First-principles data

We ran r2SCAN on A15 Nb3Ge [Pm-3n] (+0.75% uniaxial strain along [110]) (remark: doubtful: the cells may differ in a second way, such as a distortion that only some of them made, so their differences needn't come from the stated change) and found that its shortest Ge–X distance (X in the first shell) is 2.872 Å.